* Ta8Pt (space group I4/mmm), (100) surface, 9.6 Å film: HSE06 hybrid DFT density of states within about 0.2 eV of the Fermi level 0.795 states/eV per atom
* CrFeSb4 (space group P2/m): DFT (PBEsol) density of states within about 0.2 eV of the Fermi level 0.385 states/eV per atom, spin polarisation near the Fermi level -62.43 %, largest spin moment on one atom 2.196 μB
* Pu3Ga(111) surface (space group Pm-3m, #221), t_film = 5.1 Å: PBEsol+SOC (remark: not the ground state) density of states within about 0.2 eV of the Fermi level 4.038 states/eV per atom, largest spin moment on one atom 4.926 μB, largest orbital moment on one atom, in size 1.833 μB
* BaSbAs (space group P21/m, #11): DFT (PBEsol) (remark: doubtful) density of states within about 0.2 eV of the Fermi level 0.310 states/eV per atom
* RuIr3Co (space group C2/m, #12): DFT-LDA density of states within about 0.2 eV of the Fermi level 1.089 states/eV per atom, spin polarisation near the Fermi level -4.11 %, largest spin moment on one atom 1.313 μB
* V4Mo5 (space group C2/m), (110) surface, 3.7 Å film: r2SCAN meta-GGA density of states within about 0.2 eV of the Fermi level 1.142 states/eV per atom
* ScPd4Au3 (space group I4/mmm): HISS density of states within about 0.2 eV of the Fermi level 0.237 states/eV per atom
* WPt3(0001) surface (space group P63/mmc, #194), t_film = 9.2 Å: DFT (PBEsol) density of states within about 0.2 eV of the Fermi level 0.547 states/eV per atom
* TiIn (space group Pmma, #51): r2SCAN meta-GGA density of states within about 0.2 eV of the Fermi level 0.985 states/eV per atom
* TaTi2SiC4 (space group P3m1, #156): HSE06 hybrid DFT density of states within about 0.2 eV of the Fermi level 0.204 states/eV per atom
* Mo2GaC, (10-10) surface slab, thickness ≈ 8 Å, Sn substituted for the outermost Ga: vdW-DF3-opt1 density of states within about 0.2 eV of the Fermi level 0.686 states/eV per atom
* BaUTe4 (space group C2/m), (100) surface, 18.4 Å film: DFT (PBEsol) density of states within about 0.2 eV of the Fermi level 1.226 states/eV per atom, spin polarisation near the Fermi level 90.86 %, largest spin moment on one atom 2.167 μB
* Ir8Rh, (100) surface slab, thickness ≈ 8 Å, indexed as {110} in the underlying cubic cell: LDA+SOC density of states within about 0.2 eV of the Fermi level 1.145 states/eV per atom
* Rb2TiF5(010) surface (space group Immm, #71), t_film = 12.6 Å: optB88-vdW density of states within about 0.2 eV of the Fermi level 0.388 states/eV per atom, spin polarisation near the Fermi level 94.04 %, largest spin moment on one atom 1.016 μB
* Hf2MoPd (space group P4/mmm, #123): r²SCAN+SOC density of states within about 0.2 eV of the Fermi level 0.630 states/eV per atom, mean Fermi velocity 4.201 10⁵ m/s
* Co4Pd3(110) surface (space group Immm, #71), t_film = 10.5 Å: r2SCAN meta-GGA density of states within about 0.2 eV of the Fermi level 0.766 states/eV per atom, spin polarisation near the Fermi level -67.59 %, largest spin moment on one atom 2.092 μB
* HfNbMnCo(110) surface (space group F-43m, #216), t_film = 4.3 Å: r2SCAN meta-GGA density of states within about 0.2 eV of the Fermi level 0.862 states/eV per atom, spin polarisation near the Fermi level -44.25 %, largest spin moment on one atom 3.157 μB
* Ca2YAu3(010) surface (space group Cmmm, #65), t_film = 22.8 Å: DFT-LDA density of states within about 0.2 eV of the Fermi level 0.648 states/eV per atom
* Np2Rh2In(100) surface (space group P4/mbm, #127), t_film = 7.5 Å: DFT-LDA density of states within about 0.2 eV of the Fermi level 3.165 states/eV per atom, spin polarisation near the Fermi level 78.59 %, largest spin moment on one atom 3.392 μB
* MnAsSe4 (space group C2/m): DFT-LDA density of states within about 0.2 eV of the Fermi level 0.380 states/eV per atom, spin polarisation near the Fermi level 20.50 %, largest spin moment on one atom 2.663 μB
* Y2Ni2Ga(010) surface (space group Immm, #71), t_film = 7.9 Å: r2SCAN meta-GGA density of states within about 0.2 eV of the Fermi level 0.852 states/eV per atom
* Pt7Sn3 (space group C2/m, #12): r²SCAN+SOC density of states within about 0.2 eV of the Fermi level 0.266 states/eV per atom
* HfTaC2(100) surface (space group P4/nmm, #129), t_film = 9.6 Å: HLE17 density of states within about 0.2 eV of the Fermi level 0.358 states/eV per atom
* V3CrMn(001) surface (space group Cmcm, #63), t_film = 6.1 Å: DFT (PBEsol) density of states within about 0.2 eV of the Fermi level 1.200 states/eV per atom
* Mg3La2Zn3 (space group R3m), (11-20) surface, 12.5 Å film: r²SCAN+SOC density of states within about 0.2 eV of the Fermi level 0.580 states/eV per atom
* CV2 (space group Pbcn), (110) surface, 10.6 Å film: DFT-LDA density of states within about 0.2 eV of the Fermi level 0.884 states/eV per atom
* LaAg2Zn2 (space group I4/mmm, #139): DFT-LDA density of states within about 0.2 eV of the Fermi level 0.764 states/eV per atom
* Y5RuAg4, (101) film, about 10 Å thick (on the ordered crystal's own axes), with Cu for the outermost Ag: rev-vdW-DF2 density of states within about 0.2 eV of the Fermi level 0.908 states/eV per atom
* Pd4Al(001) surface (space group P213, #198), t_film = 13.2 Å: HISS density of states within about 0.2 eV of the Fermi level 0.225 states/eV per atom
* Ti3Pd2 (space group P4/mmm, #123): DFT (PBEsol) density of states within about 0.2 eV of the Fermi level 1.126 states/eV per atom, shear modulus (Hill average) 56.88 GPa, Young's modulus (Hill average) 152.5 GPa, elastic constant C11 238.3 GPa, elastic constant C12 92.12 GPa, elastic constant C13 140.5 GPa
* D019 Ni3In: r²SCAN+SOC density of states within about 0.2 eV of the Fermi level 0.839 states/eV per atom, largest spin moment on one atom 0.305 μB, largest orbital moment on one atom, in size 0.019 μB
* YSc2Al6(10-10) surface (space group P6/mmm, #191), t_film = 20.1 Å: DFT (PBEsol) density of states within about 0.2 eV of the Fermi level 0.472 states/eV per atom